formula, symmetry, case, functional, remark, on-site force constant of Ca along the softest direction [eV/Å²], intermediate principal on-site spring constant k_mid of calcium [eV/Å²], largest eigenvalue of the on-site force-constant matrix of Ca [eV/Å²]
4H-silicon carbide, -, "Si-site Ca, 4H polytype, quasicubic silicon site, -2 charge state", DFT-HSE06, "from a small supercell, whose images affect the defect strongly", 15.2, 17.7, 17.7
monoclinic hafnium oxide, "P2_1/c, No. 14", "Hf-site Ca, charge state -2", DFT-r2SCAN, -, 12.7, 15.1, 16.3